Compound & Method & Remark & Result \\
\hline
H in W containing 8 ppm of vacancies at 475 °C & PBE with harmonic transition-state theory and trapping & - & log10 of the apparent D in m²/s -12.18 \\
H in Mo with 50 ppm Ti at 100 °C and −1.5 GPa & PBE with harmonic transition-state theory and trapping & positive pressure is hydrostatic tension & log10 of the apparent D in m²/s -8.871; log10 of the permeability in mol/(m s Pa^½) -17.63 \\
dissolved hydrogen in rhodium containing 2000 parts per million iridium and held at 150 °C and +0.75 GPa & PBE with harmonic transition-state theory and trapping & positive pressure is hydrostatic tension & log10 of the apparent D in m²/s -12.01 \\